compound & system & theory & remark & initial-state term of ΔEB(Zr 3d5/2) relative to the substrate line [eV] \\
\hline
hydroxylated monoclinic ZrO2(-111) surface (4.5 bridging OH/nm²) & surface Zr atom (bonded to 6 O, and to O of the adsorbate; 1.3 Å below the adsorbate-free surface's top heavy atom) beside the adsorbed product of the step O-Hf(NMe2)3* + H2O → O-Hf(NMe2)2(OH)* + HNMe2 (earlier: Hf(NMe2)4 binds at O-H and loses NMe2 as HNMe2), coverage 0.75 per nm² & r²SCAN ΔSCF on r²SCAN+rVV10 geometries & its lab check passed, but had no case like this; the product may have lower forms; less sure for a transition metal in a compound & 0.19 \\